Computed values

- α-cristobalite SiO2(101) slab terminated by 4.9 single Si–OH groups per nm² of surface, etch step (*NH)Si(CH3)3 + HF(g) + H2O(g) → *NH2 + H2O(g) + SiF(CH3)3(g) (HF breaking the last Si-N back bond, with H2O as the proton's relay), 1.63 nm² surface cell: HSE06-D3(BJ)//r²SCAN+rVV10 with a ωB97M-V cluster correction (remark: not checked against measurements) reaction energy (from the separated reactants to the separated products) -0.42 eV, reaction energy (from the separated reactants to the adsorbed products, before desorption) -1.62 eV
- the reaction CH3NH* → CH3N* + H* on Sc/Si-terminated ScSi(010) (axes c < a < b): r²SCAN+rVV10//rev-vdW-DF2 (remark: not checked against measurements) reaction energy (each species adsorbed separately) 0.50 eV
- non-crystalline Si2N2O with functional groups at areal densities of 1.7 nm⁻² (NH2), 3.4 nm⁻² (OH) and 3.4 nm⁻² (NH), etch step (*N)(*O)2Si(NH2) + H2O(g) → (*N)(*O)Si(NH2)(OH) + *OH (H2O breaking the Si-O back bond), Si site with initial bond lengths Si-O 1.63, 1.64 Å and Si-N 1.71, 1.72 Å, breaking the 1.63 Å bond, 1.18 nm² cell: r²SCAN+rVV10 (remark: not checked against measurements; its edge-sharing tetrahedra may be unusually reactive; one patch of a glass that a learned potential made; one site of one small amorphous model; the surface is metastable, as it has a lower form) reaction energy (from the separated reactants to the product) 0.21 eV
- loss of one H atom from adsorbed CH3CH(CH2)OH to the Pt(111) surface, leaving CH3C(CH2)OH* and H*: r²SCAN+rVV10//rev-vdW-DF2 (remark: not checked against measurements) reaction energy (each species adsorbed separately) -0.45 eV
- reaction SiI* → I* + Si* on Si/Ti-terminated Ti5Si3(0001): rev-vdW-DF2 (remark: not checked against measurements; the program warned about an electronic state) reaction energy (each species adsorbed separately) -1.39 eV
- decomposition of adsorbed CHCHCHCC to adsorbed C2H2 and adsorbed CHCC on Hf/N-terminated HfN(100): r²SCAN+rVV10//rev-vdW-DF2 (remark: not checked against measurements) reaction energy (each species adsorbed separately) 0.67 eV
- clean In0.5Ga0.5As(110) surface, etch step (*As)2(*AsBr)InBr → the surface without it + InBr(g) (InBr leaving; once the site has reacted with 1 Br2), 1.46 nm² surface cell: RPBE//r²SCAN+rVV10 (remark: not checked against measurements; the alloy is an ordered stand-in) reaction energy (to the separated products) 1.26 eV, desorption energy of the gaseous product 0.42 eV
- β-Si3N4(0001) with 6.0 NH2 and 6.0 NH per nm², reaction N-SiH2(NEt2)* + NH2 → N-SiH2(NH2)* + NEt2 (ligand's substitution by a radical; following N-H* + SiH2(NEt2)2 → N-SiH2(NEt2)* + HNEt2; the grafted Si is bonded to one NH of the surface), 1.50 nm² cell: r²SCAN+rVV10 (remark: not checked against measurements) reaction energy (from the separated reactants to the separated products) -0.56 eV, reaction energy (from the separated reactants to the adsorbed products, before desorption) -0.86 eV, desorption energy of the gaseous product 0.30 eV
- N2H4(ads) → NH2NH(ads) + H(ads) on acetylacetonate-covered Ru(10-15) (1.8 ligands/nm²), 1.69 nm² cell, acac: acetylacetonate: rev-vdW-DF2 (remark: not checked against measurements) reaction energy (each species adsorbed separately) -0.15 eV
- the reaction CF3C(O)2CHC(CF3)O* → hfac* + O* on Rh(100), hfac: hexafluoroacetylacetonate: r²SCAN+rVV10//rev-vdW-DF2 (remark: not checked against measurements) reaction energy (each species adsorbed separately) -0.71 eV
- the reaction IrO(EtCp)* → Ir(EtCp)* + O* on Ir(100): r²SCAN+rVV10//rev-vdW-DF2 (remark: this method puts whole depositions too far uphill; an adsorbate's ring lies on the surface, and has nearly left its metal) reaction energy (each species adsorbed separately) -0.52 eV
- the reaction SiH3SiH2* → SiH3* + SiH2* on Si-terminated Mo3Si(110) precovered with 14.8 Si per nm², 1.35 nm² cell: r²SCAN+rVV10//rev-vdW-DF2 (remark: not checked against measurements; the surface itself rearranges; an adsorbed state may be short-lived; the layer has a lower arrangement that the search missed) reaction energy (each species adsorbed separately) -0.48 eV